DFT results

crystal & symmetry & case & method & remark & result \\
\hline
Cu₂BaSi & C2/m, No. 12 & - & r2SCAN+SOC & - & near-Fermi-level density of states (DOS, window half-width ≈ 0.4 eV) 0.393 states/eV per atom \\
Cu2GeTe3 & P1 & - & LDA & - & near-Fermi-level density of states (DOS, window half-width ≈ 0.4 eV) 0.290 states/eV per atom \\
Ga₆PSb₅ & Pm, No. 6 & neutral vacancy on the Ga sublattice (V_Ga) (site 2 of 6), 24-atom simulation cell & PBEsol & - & near-Fermi-level density of states (DOS, window half-width ≈ 0.4 eV) 0.340 states/eV per atom \\
In₃Te₄ & R-3m, No. 166 & Gd substituting for In (Gd_In) (site 1 of 2), 1/12 substitution & r2SCAN+D3(BJ) & doubtful & near-Fermi-level density of states (DOS, window half-width ≈ 0.4 eV) 0.242 states/eV per atom \\
Fe4CoAl & P4/mmm & - & r2SCAN+rVV10 & - & near-Fermi-level density of states (DOS, window half-width ≈ 0.4 eV) 0.581 states/eV per atom; near-EF spin polarization -48.61 %; largest single-site spin moment (m_max) 2.899 μB \\
Mg3Y3AuAgCu & P3 & - & vdW-DF3-opt1 & - & near-Fermi-level density of states (DOS, window half-width ≈ 0.4 eV) 0.814 states/eV per atom \\
Al₄TaTi₃ & C2/m, No. 12 & Ga substituting for Al (Ga_Al) (site 1 of 2), 1/16 substitution & TM & doubtful: the cell isn't fully relaxed & near-Fermi-level density of states (DOS, window half-width ≈ 0.4 eV) 0.730 states/eV per atom \\
MoNbTa₂Se₈ & Imm2, No. 44 & P substituting for Se (P_Se) (site 4 of 4), 1/16 substitution & HSE03 & doubtful: the cells may differ in a second way, such as a distortion that only some of them made, so their differences needn't come from the stated change & near-Fermi-level density of states (DOS, window half-width ≈ 0.4 eV) 0.410 states/eV per atom \\
VIr3 & Pm-3m & Mg substituting for V, 25% Mg & r2SCAN-L & - & near-Fermi-level density of states (DOS, window half-width ≈ 0.4 eV) 0.742 states/eV per atom \\
La2Pt3InGa4 & C222 & Sn substituting for Ga (site 1 of 3), 1 in 12 & rev-vdW-DF2 & - & near-Fermi-level density of states (DOS, window half-width ≈ 0.4 eV) 0.524 states/eV per atom \\
Si₈Ge₅CSn₂ & Pm, No. 6 & - & r2SCAN & - & near-Fermi-level density of states (DOS, window half-width ≈ 0.4 eV) 0.104 states/eV per atom; Si₄C₃Sn–Si₄Ge₃Sn mixing energy (R3m endmembers as reference) 118.6 meV atom⁻¹ \\
Zn₁₁MgY & P1, No. 1 & dopants on mutually distant sites & vdW-DF & - & near-Fermi-level density of states (DOS, window half-width ≈ 0.4 eV) 0.241 states/eV per atom \\
Sc3Hf2N4 & C2/m & - & r2SCAN & - & near-Fermi-level density of states (DOS, window half-width ≈ 0.4 eV) 0.301 states/eV per atom \\
WTaS₂Se₂ & - & Br substituting for Se (Br_Se) (next to 1 Ta and 2 W) in a sheet, 1/12 substitution & rMS-RPBEl & - & near-Fermi-level density of states (DOS, window half-width ≈ 0.4 eV) 0.400 states/eV per atom \\
YLa₆S₈ & I4/mmm, No. 139 & neutral Y-on-La antisite (Y_La), 30-atom simulation cell & HSE06 & - & near-Fermi-level density of states (DOS, window half-width ≈ 0.4 eV) 0.362 states/eV per atom \\
SnCdAsSb & R3m, No. 160 & - & PBEsol & - & near-Fermi-level density of states (DOS, window half-width ≈ 0.4 eV) 0.120 states/eV per atom \\
Ga₂CuPtY & P4/nmm, No. 129 & Au substituting for Pt (Au_Pt), 1/6 substitution & PBEsol & doubtful: it relaxed to a cell whose proportions differ from the given one's by over 8% & near-Fermi-level density of states (DOS, window half-width ≈ 0.4 eV) 0.482 states/eV per atom \\
MoSiC₂ & P-4m2, No. 115 & Cr substituting for Mo (Cr_Mo), 25% Cr-doped & PBEsol & - & near-Fermi-level density of states (DOS, window half-width ≈ 0.4 eV) 0.558 states/eV per atom; near-EF spin polarization -0.51 %; M_tot per cell 2.751 μB; largest single-site spin moment (m_max) 2.168 μB \\
Ag₅Au & P-62m, No. 189 & Pd substituting for Ag (Pd_Ag) (next to 9 Ag and 3 Au), 1/30 substitution & r2SCAN & - & near-Fermi-level density of states (DOS, window half-width ≈ 0.4 eV) 0.256 states/eV per atom \\
Bi₂RuSc₆ & P-62m, No. 189 & neutral vacancy on the Sc sublattice (V_Sc) (12-fold site), 27-atom simulation cell & PBEsol & - & near-Fermi-level density of states (DOS, window half-width ≈ 0.4 eV) 0.976 states/eV per atom \\
SnGe₁₁Si₄ & P1, No. 1 & neutral vacancy on the Si sublattice (V_Si) (site 1 of 4), 32-atom simulation cell & PBEsol & - & near-Fermi-level density of states (DOS, window half-width ≈ 0.4 eV) 0.168 states/eV per atom \\
ZnPd₄Ti₂Mg & R-3m, No. 166 & neutral vacancy on the Mg sublattice (V_Mg), 32-atom simulation cell & N12 & - & near-Fermi-level density of states (DOS, window half-width ≈ 0.4 eV) 0.937 states/eV per atom \\
ZnCo₂Y₂ & Immm, No. 71 & - & r2SCAN+rVV10 & - & near-Fermi-level density of states (DOS, window half-width ≈ 0.4 eV) 0.730 states/eV per atom \\
Sn₂CuNi₈Sb & Cm, No. 8 & - & HSE06 & - & near-Fermi-level density of states (DOS, window half-width ≈ 0.4 eV) 0.421 states/eV per atom \\
CuAgBa₂ & Pmc2₁, No. 26 & - & HSEsol & - & near-Fermi-level density of states (DOS, window half-width ≈ 0.4 eV) 0.582 states/eV per atom \\
Mo₃CrC₂N₂ & P3m1, No. 156 & - & PBEsol & - & near-Fermi-level density of states (DOS, window half-width ≈ 0.4 eV) 0.369 states/eV per atom \\
LaPd4Al2 & I4/mmm & - & rSCAN & - & near-Fermi-level density of states (DOS, window half-width ≈ 0.4 eV) 0.412 states/eV per atom \\
TiSn2PtSe8 & P2/m & - & rVV10 & - & near-Fermi-level density of states (DOS, window half-width ≈ 0.4 eV) 0.354 states/eV per atom \\
Sn₃NbS₇Se & P3m1, No. 156 & Sb substituting for Se (Sb_Se), 1/4 substitution & r2SCAN & - & near-Fermi-level density of states (DOS, window half-width ≈ 0.4 eV) 0.180 states/eV per atom \\
GaRhHfMg & F-43m, No. 216 & Zn substituting for Ga (Zn_Ga), 1/8 substitution & BEEF-vdW & - & near-Fermi-level density of states (DOS, window half-width ≈ 0.4 eV) 0.496 states/eV per atom \\
NiPt₂Mg & P4/mmm, No. 123 & - & r2SCAN & - & near-Fermi-level density of states (DOS, window half-width ≈ 0.4 eV) 0.628 states/eV per atom; near-EF spin polarization -42.21 %; largest single-site spin moment (m_max) 0.890 μB \\
AlNb₁₄Ti & P4/mmm, No. 123 & - & r2SCAN+SOC & - & near-Fermi-level density of states (DOS, window half-width ≈ 0.4 eV) 1.181 states/eV per atom \\